Simulation summary

Compound; Symmetry; Case; Functional; Remark; Result
WRu3FeSi5; P4mm, no. 99; -; vdW-DF-cx; -; DOS within ~0.2 eV of E_F 0.456 states/eV per atom
CoAu7; I4/mmm, no. 139; in the unit cell of CoPd7; GGA-PBEsol; -; "DOS within ~0.2 eV of E_F 0.727 states/eV per atom; spin polarization P close to the Fermi level -60.61 %; maximum local spin moment 1.358 Bohr magnetons; magnetocrystalline anisotropy energy density (positive for an easy axis) -0.688 MJ/m³; orbital contribution to the magnetic moment of the most magnetic element 0.012 Bohr magnetons"
TiFeCoIn; F-43m, no. 216; -; GGA-PBEsol; -; "DOS within ~0.2 eV of E_F 0.313 states/eV per atom; ⟨v_F⟩ 2.173 10⁵ m/s; G_VRH 94.48 GPa; E_Hill 243.1 GPa; elastic stiffness c11 304.7 GPa; elastic stiffness c12 132.2 GPa"
metallic lead (Pb); Im-3m, no. 229; +1% [001] uniaxial strain; r²SCAN; -; "DOS within ~0.2 eV of E_F 0.569 states/eV per atom; ⟨v_F⟩ 13.60 10⁵ m/s; strain energy per atom -0.354 meV per atom; tension-positive uniaxial stress -0.349 GPa"
Sr2Fe3O5; Cmmm; on the lattice of Sr2Cu3O5; r²SCAN; -; "DOS within ~0.2 eV of E_F 0.244 states/eV per atom; spin polarization P close to the Fermi level -47.24 %; maximum local spin moment 3.481 Bohr magnetons"
AgFeS2; P63/mmc; -; WC; -; "DOS within ~0.2 eV of E_F 0.934 states/eV per atom; spin polarization P close to the Fermi level -91.74 %; maximum local spin moment 0.861 Bohr magnetons"
WC2; R-3m; -; r²SCAN; -; "DOS within ~0.2 eV of E_F 0.266 states/eV per atom; ⟨v_F⟩ 9.330 10⁵ m/s; G_VRH 130.2 GPa; E_Hill 351.3 GPa; elastic stiffness c11 767.4 GPa; elastic stiffness c12 158.8 GPa"
Hf4Ir2Co; R-3m, no. 166; -; r²SCAN; -; "DOS within ~0.2 eV of E_F 0.463 states/eV per atom; spin polarization P close to the Fermi level 40.53 %; maximum local spin moment 1.451 Bohr magnetons"
Ti2Te; P6_3/mmc, no. 194; -; r²SCAN; -; "DOS within ~0.2 eV of E_F 0.714 states/eV per atom; G_VRH 57.52 GPa; E_Hill 144.4 GPa; elastic stiffness c11 143.3 GPa; elastic stiffness c12 54.55 GPa; elastic stiffness c13 73.76 GPa"
ZrRu5Si4; P4/mmm, no. 123; shear strain of +2.25% between the [001] and [100] directions; r²SCAN; -; "DOS within ~0.2 eV of E_F 0.362 states/eV per atom; strain energy per atom 0.467 meV per atom; τ_shear 0.717 GPa"
K2TiN2; P-3m1, no. 164; biaxial ε_∥ = +2.4%, (0001) plane; N12-SX; -; DOS within ~0.2 eV of E_F 0.262 states/eV per atom
NiAs-type IrSn; -; -; GGA-PBEsol; -; "DOS within ~0.2 eV of E_F 0.393 states/eV per atom; ⟨v_F⟩ 7.780 10⁵ m/s"
HgSn2Se3; I4/mmm, no. 139; -; r²SCAN; -; DOS within ~0.2 eV of E_F 0.302 states/eV per atom
divanadium carbide (V2C); I4/mcm, no. 140; in the unit cell of V2B; LAK; -; DOS within ~0.2 eV of E_F 0.503 states/eV per atom
Zr2SiC; P6_3/mmc, no. 194; -; SG4; -; DOS within ~0.2 eV of E_F 0.340 states/eV per atom
Fe4Co3; I4/mmm, no. 139; -; r²SCAN; -; "DOS within ~0.2 eV of E_F 0.462 states/eV per atom; spin polarization P close to the Fermi level -43.77 %; maximum local spin moment 2.963 Bohr magnetons"
CaScAl6; P4/mmm; +3% biaxial strain in the (001) plane; WC; -; DOS within ~0.2 eV of E_F 0.376 states/eV per atom
Ni7Mg; Fm-3m, no. 225; +1% biaxial (001) strain at constant perpendicular cell length; GGA-PBEsol; -; "DOS within ~0.2 eV of E_F 1.288 states/eV per atom; spin polarization P close to the Fermi level -64.18 %; maximum local spin moment 0.447 Bohr magnetons; magneto-crystalline anisotropy energy per atom (positive values indicate an easy axis) 0.002 meV per atom; magnetocrystalline anisotropy energy density (positive for an easy axis) 0.030 MJ/m³; orbital contribution to the magnetic moment of the most magnetic element 0.034 Bohr magnetons"
TiMo2Si3Ge3; C2, no. 5; -1.2% [010] uniaxial strain; r²SCAN; -; "DOS within ~0.2 eV of E_F 0.350 states/eV per atom; strain energy per atom 2.104 meV per atom; tension-positive uniaxial stress -3.986 GPa"
Ag3AuZn; C2/c, no. 15; -; optPBE-vdW; -; DOS within ~0.2 eV of E_F 0.294 states/eV per atom
Zr5Te4; I4/m, no. 87; biaxial ε_∥ = -4.5%, (001) plane; r²SCAN; -; "DOS within ~0.2 eV of E_F 0.551 states/eV per atom; strain energy per atom 47.62 meV per atom; average in-plane normal stress (+ tensile, − compressive) -6.809 GPa"
aluminum antimonide (AlSb); R-3m, no. 166; under 6 GPa; TPSS; -; "DOS within ~0.2 eV of E_F 0.496 states/eV per atom; ⟨v_F⟩ 14.50 10⁵ m/s"
Ca4RhAl3; Pmm2; -; r2SCAN-L; -; DOS within ~0.2 eV of E_F 0.620 states/eV per atom
SrMg2Hg2; I4/mmm, no. 139; biaxial ε_∥ = +1.6%, (100) plane; HSE; doubtful: the k-mesh, or the interpolation on it, may be too coarse; "DOS within ~0.2 eV of E_F 0.500 states/eV per atom; strain energy per atom 3.258 meV per atom; average in-plane normal stress (+ tensile, − compressive) 1.106 GPa"
PtAl5; P-3m1, no. 164; in the unit cell of NiAl5; rev-vdW-DF2; -; DOS within ~0.2 eV of E_F 0.362 states/eV per atom
PdPt4; C2/m, no. 12; -1% [010] uniaxial strain; GGA-PBEsol; -; "DOS within ~0.2 eV of E_F 1.825 states/eV per atom; strain energy per atom 0.880 meV per atom; tension-positive uniaxial stress -2.271 GPa"
TbPtAs; F-43m, no. 216; -; GGA-PBEsol; -; "DOS within ~0.2 eV of E_F 2.568 states/eV per atom; ⟨v_F⟩ 0.355 10⁵ m/s; spin polarization P close to the Fermi level -98.37 %; maximum local spin moment 5.827 Bohr magnetons"
Ti3HfCN3; P4/mmm, no. 123; +3% [110] uniaxial strain; GGA-PBEsol; -; "DOS within ~0.2 eV of E_F 0.383 states/eV per atom; strain energy per atom 12.71 meV per atom; tension-positive uniaxial stress 12.97 GPa"
Ni2AgCu5; Pmm2, no. 25; -2% [100] uniaxial strain; r2SCAN+rVV10; -; DOS within ~0.2 eV of E_F 0.483 states/eV per atom
CuAuSn6; R-3; -; HSE; -; DOS within ~0.2 eV of E_F 0.423 states/eV per atom
NbPdNO; P4/nmm, no. 129; -; BEEF-vdW; -; DOS within ~0.2 eV of E_F 0.559 states/eV per atom
bismuth-IV; -; -3% [010] uniaxial strain; PBEsol+D3(BJ); -; DOS within ~0.2 eV of E_F 0.547 states/eV per atom